First-principles data

With HSE06, we obtain for Au2CdSiSe2STe (space group Cm) a highest zone-centre vibration of the computed cell of 508.3 cm⁻¹ and an energy of mixing from Au2CdSiS3Te and Au2CdSiSe3Te in the Cm structure of 0.760 meV/atom.
With PBEsol, we obtain for Mg3BeTe4 (space group P-43m) a highest zone-centre vibration of the computed cell of 407.8 cm⁻¹ and an energy of mixing from BeTe and MgTe in the F-43m structure of 37.73 meV/atom.